[PBEsol] SrCr2O5 (P21/m, monoclinic): enthalpy of formation = -2.20 eV/atom
[PBEsol] Tl4WO5 (I4): total (electronic + ionic) dielectric constant = 37.9